Simulation summary

Compound & Symmetry & Functional & Largest spin moment on one atom [μB] \\
\hline
Fe4Co & R-3m & GGA-PBE & 2.585 \\